DFT results

With AM05, we obtain for CuMoTi (P4/nmm) a density of electronic states g(E) within roughly 0.2 eV on either side of the Fermi level of 0.520 states/eV per atom.
Calculations on NbMo2 (Cmcm) (at 2 GPa) with HISS+SOC yield a density of electronic states g(E) within roughly 0.2 eV on either side of the Fermi level of 0.355 states/eV per atom.